Q: What does DD-PBE0 on HSE06 geometries give for a substitutional Ag impurity (AgSi) in Si (charge -2, spin 1/2, about C1 symmetry, nucleus: Ag with 4 Si at 2.40 to 2.44 Å, part of the defect, 2.44 Å from the atom with the most spin)?
A: The spin-up minus spin-down electron count in the atom's Voronoi cell is 0.160 electrons.